Crystal  Theory  Remark  Result
a-Al₂O₃ with a RuZr overlayer  DFT-r2SCAN  a learned potential made the glass  work function of the parted electrode 3.331 eV; unrelaxed work of separation 2.878 J/m²
a-Al₂O₃ with a Ru₃Be overlayer  DFT-r2SCAN  a learned potential made the glass  work function of the parted electrode 4.493 eV; unrelaxed work of separation 1.938 J/m²
a-HfSiO₄ with a crystalline Al₃Nb overlayer, with 2 interfacial O atoms per nm²  DFT-r2SCAN  a learned potential made the glass  work function of the parted electrode 4.246 eV; unrelaxed work of separation 1.171 J/m²
a-HfSiO₄ with a Zn overlayer  DFT-r2SCAN  a learned potential made the glass  work function of the parted electrode 4.178 eV; unrelaxed work of separation 0.463 J/m²
a-HfSiO₄ with a BeSb overlayer  DFT-r2SCAN  a learned potential made the glass  work function of the parted electrode 4.188 eV; unrelaxed work of separation 0.908 J/m²
a-Al₂O₃ with a Ga₃Pt overlayer  DFT-r2SCAN  a learned potential made the glass  work function of the parted electrode 4.271 eV; unrelaxed work of separation 0.696 J/m²
a-HfO₂ with a PdZr overlayer  DFT-r2SCAN  a learned potential made the glass  work function of the parted electrode 3.463 eV; unrelaxed work of separation 3.331 J/m²
MoSc on amorphous Al2O3  DFT-r2SCAN  a learned potential made the glass  work function of the parted electrode 3.093 eV; unrelaxed work of separation 3.936 J/m²
a-HfO₂ with a Hf₃Mn overlayer  DFT-r2SCAN  a learned potential made the glass  work function of the parted electrode 3.497 eV; unrelaxed work of separation 3.878 J/m²
crystalline MoNb on amorphous ZrO2  DFT-r2SCAN  a learned potential made the glass  work function of the parted electrode 4.471 eV; unrelaxed work of separation 2.847 J/m²
a-ZrO₂ with a crystalline Zr₃Mo overlayer, with 4.5 interfacial O atoms per nm²  DFT-r2SCAN  a learned potential made the glass  work function of the parted electrode 3.652 eV; unrelaxed work of separation 4.036 J/m²
a-Al₂O₃ with a HfPd overlayer  DFT-r2SCAN  a learned potential made the glass  work function of the parted electrode 3.697 eV; unrelaxed work of separation 2.499 J/m²
crystalline Zr3ScC4 on amorphous Al2O3 with 7 O/nm² between them  DFT-r2SCAN  a learned potential made the glass  work function of the parted electrode 4.699 eV
largely disordered Zn3Pt on amorphous Al2O3 with 2 O/nm² between them  DFT-r2SCAN  a learned potential made the glass  work function of the parted electrode 4.846 eV; unrelaxed work of separation 2.227 J/m²
a-Al₂O₃ with a Zr₃Tl overlayer  DFT-r2SCAN  a learned potential made the glass  work function of the parted electrode 3.519 eV; unrelaxed work of separation 2.045 J/m²
a-Al₂O₃ with an In₃Al overlayer  DFT-r2SCAN  a learned potential made the glass  work function of the parted electrode 4.045 eV; unrelaxed work of separation 0.751 J/m²
Pb3Nb on amorphous HfO2  DFT-r2SCAN  a learned potential made the glass  work function of the parted electrode 3.941 eV; unrelaxed work of separation 0.370 J/m²
crystalline HfTaC2 on amorphous HfO2 with 7 O/nm² between them  DFT-r2SCAN  a learned potential made the glass  work function of the parted electrode 5.075 eV
a-HfO₂ with a FeSi overlayer  DFT-r2SCAN  a learned potential made the glass  work function of the parted electrode 4.630 eV; unrelaxed work of separation 1.521 J/m²
a-Al₂O₃ with a Cu₃Ta overlayer  DFT-r2SCAN  a learned potential made the glass  work function of the parted electrode 4.156 eV; unrelaxed work of separation 1.248 J/m²
Sn3W on amorphous Al2O3  DFT-r2SCAN  a learned potential made the glass  work function of the parted electrode 4.261 eV; unrelaxed work of separation 0.370 J/m²
crystalline Pt3Hf on amorphous HfSiO4 with 7 O/nm² between them  DFT-r2SCAN  a learned potential made the glass  work function of the parted electrode 5.172 eV; unrelaxed work of separation 2.441 J/m²
a-Al₂O₃ with a crystalline TaW overlayer, with 4.5 interfacial O atoms per nm²  DFT-r2SCAN  a learned potential made the glass  work function of the parted electrode 4.949 eV; unrelaxed work of separation 1.850 J/m²
Ir3Fe on amorphous ZrO2  DFT-r2SCAN  a learned potential made the glass  work function of the parted electrode 4.992 eV; unrelaxed work of separation 2.107 J/m²